Computed values

Calculations on BiSb3O2S4 (Cm) with DFT-r2SCAN yield an average bond length from Bi to its 3 closest atoms of 2.209 Å and an average bond length from Sb to its 3 closest atoms of 2.445 Å. With DFT-r2SCAN, we obtain for Ba3In2Bi2Sb2 (barium indium bismuth antimonide) (Cm) an average bond length from Bi to its 3 closest atoms of 3.157 Å and an average bond length from Sb to its 3 closest atoms of 3.111 Å.